Computed values

When YPt (#63) is calculated with r2SCAN meta-GGA, the Y 4d partial density of states at the Fermi level per eV per Y atom is 0.84 and the Pt 5d partial density of states at the Fermi level per eV per Pt atom is 0.14. When Ti3Ru2Sn3 (#189) is calculated with r2SCAN meta-GGA, the D(E_F) with spin-orbit interaction is 0.36 per eV per atom. When Zr2CoPt3Si4 (#115) is calculated with r2SCAN meta-GGA, the resistivity × MFP, worst axis is 115 ×10⁻¹⁶ Ω m². We ran HSE06 hybrid DFT on AcCd3P3 (P63/mmc) and found that its calculated band gap is 1.2 eV. We ran r2SCAN meta-GGA on Y2CoAlO6 (#14) and found that its bandgap (r2SCAN, SOC not included) is 2.02 eV. We ran r2SCAN meta-GGA on Zr2GaSi (#38) and found that its DOS(E_F) is 0.41 per eV per atom. We ran r2SCAN meta-GGA on ZrMnIr2 (P4/mmm) and found that its DOS(E_F) is 0.29 per eV per atom. When Na3Ce2AcTe6 (#12) is calculated with r2SCAN+rVV10, the electron occupation of the 5s subshell per tellurium atom is 1.7, the occupied Te 5s band centre relative to the VBM is -10.46 eV, the electron occupation of the 5p subshell per tellurium atom is 4.7 and the occupied Te 5p band centre relative to the VBM is -2.06 eV. When AgSbS3 (#148) is calculated with r2SCAN+rVV10, the average volume of silver atoms by Bader partitioning is 20.2 Å³, the average volume of antimony atoms by Bader partitioning is 15.4 Å³ and the average volume of sulfur atoms by Bader partitioning is 24.6 Å³. We ran r2SCAN meta-GGA on Sc4Rh2PtZn (R-3m) and found that its Im ε_inter at ħω = 3 eV is 8.1 and its Im ε_inter at ħω = 5 eV is 13. When Ba2AuGa3Sn4 (P-4m2) is calculated with r2SCAN meta-GGA, the resistivity × MFP, worst axis is 109 ×10⁻¹⁶ Ω m². We ran r2SCAN meta-GGA on La2Pd4SnGe3 (#115) and found that its mean Bader effective charge Q_B of La is 1.62 e, its mean Bader effective charge Q_B of Pd is -0.78 e, its mean Bader effective charge Q_B of Sn is 0.25 e and its mean Bader effective charge Q_B of Ge is -0.12 e. We ran r2SCAN meta-GGA on Sr2Pd3Ga (#194) and found that its reflectance (λ = 450 nm) is 50 %, its reflectance (λ = 550 nm) is 47 %, its reflectance (λ = 633 nm) is 56 % and its reflectance (λ = 650 nm) is 58 %. When SrLa2Ag2 (Cmcm) is calculated with r2SCAN meta-GGA, the mean Bader effective charge Q_B of Sr is 1.24 e, the mean Bader effective charge Q_B of La is 0.75 e and the mean Bader effective charge Q_B of Ag is -1.37 e. We ran HSE06 hybrid DFT on NaBiMgCl6 (#163) and found that its calculated band gap is 4.8 eV. When Ca2LaCuSe4 (Cmcm) is calculated with HSE06 hybrid DFT, the calculated minimum vertical gap between the valence and conduction bands is 2.09 eV and the calculated band gap with SOC is 1.61 eV. We ran r2SCAN+U shifted to the HSE06 gap on NiGa(BO3)2 (#2) and found that its calculated absorption onset energy minus bandgap is 0.13 eV, its direct absorption onset at α = 10 μm⁻¹ is 2.48 eV, its direct absorption coefficient at 589 nm is 0.00 per μm and its ideal solar conversion efficiency of a 0.5 micron thick PV cell without phonon-assisted absorption is 17.2 %. When Sn3AsTeS (#11) is calculated with r2SCAN+rVV10, the mean ε2 over 800–2500 nm (interband only, no Drude term) is 13. We ran r2SCAN meta-GGA on BaPd2S3 (P41212) and found that its hull distance is 18 meV per atom, its cohesive energy is 4.29 eV atom⁻¹ and its crystallographic density D_x is 5.17 g cm⁻³. We ran r2SCAN meta-GGA on Pd6CuGa2 (#136) (remark: metallic, and in good metals electrons carry most of the heat) and found that its K/G is 4.04, its v_l is 4.63 km s⁻¹, its transverse speed of sound is 2.00 km s⁻¹, its average sound velocity is 2.26 km s⁻¹, its T_D is 277 K and its theoretical minimum κ_L is 0.82 W/(m K). When LaCoAl2 (Cmcm) is calculated with r2SCAN meta-GGA, the ΔE_f is -0.4 eV atom⁻¹. We ran r2SCAN + spin-orbit coupling on RuAsTe (#14) and found that its spin-splitting energy ΔE (VB) is 0.00 meV, its valence-band spin-splitting coefficient α is 0.00 eV Å, its CB spin splitting is 0.00 meV and its spin-splitting parameter α of the conduction band is 0.00 eV Å. We ran r2SCAN meta-GGA on La2Bi4O9 (#165) and found that its crystallographic density D_x is 8.31 g cm⁻³. When HgUBr6 (#2) is calculated with r2SCAN+U, the Hg–Br nearest-neighbor distance is 2.58 Å and the U–Br nearest-neighbor distance is 2.74 Å.